CF$_2$ adsorbate on α-quartz SiO$_2$(10$\bar{1}$0), vicinal silanol density 7.6 nm⁻², coverage 0.76 per nm², reacted: CHOF2 (with OH from the surface, on Si) by RPBE-D3//r2SCAN+rVV10 (remark: the same calculation in r2SCAN+rVV10 missed its lab check; other products may be lower) -> reactive adsorption energy from the gas (negative if exothermic) -0.90 eV
monoclinic HfO2 [P21/c], interstitial Fe, net spin 3 μB at charge +3 and 4 μB at charge +2 by HSE (remark: a lower electronic state was found; the host also self-traps holes; such energies were too low in their lab check) -> vertical emission energy if radiative (hole capture at charge +2) 0.48 eV, vertical photoionization energy (hole release from charge +3) 3.20 eV
clean Si(001)-2×1, band of the antisymmetric Si-Cl stretch of Cl bonded to Si (one mode per cell) at the reacting site after the step SiCl2(g) → SiCl2* (at neighbouring atoms of two dimers in one row (bare Ge and bare Ge)), 2.4 nm² cell by rev-vdW-DF2 (remark: the product may have lower forms) -> mean length of the stretching bonds 2.080 Å
α-Al$_2$O$_3$, missing aluminum atom adjacent to yttrium replacing aluminum, charge -3 by r²SCAN (remark: such values missed their lab check) -> initial-state O 1s binding-energy shift from the perfect crystal (one atom 3.0 Å from the defect's centre) -2.56 eV, initial-state O 1s binding-energy shift from the perfect crystal (one atom 3.1 Å from the defect's centre) -1.74 eV, initial-state O 1s binding-energy shift from the perfect crystal (one atom 3.5 Å from the defect's centre) -2.31 eV, initial-state O 1s binding-energy shift from the perfect crystal (one atom 4.0 Å from the defect's centre) -1.19 eV, initial-state O 1s binding-energy shift from the perfect crystal (one atom 4.1 Å from the defect's centre) -2.15 eV, initial-state O 1s binding-energy shift from the perfect crystal (one atom 4.3 Å from the defect's centre) -2.14 eV